At the PBEsol level, HgMg$_3$SeTe$_3$ [#156] shows a formation energy of -0.7 eV/atom.
At the PBEsol level, In$_6$P$_5$As [#21] shows a mean electron effective mass of 0.03 m_e.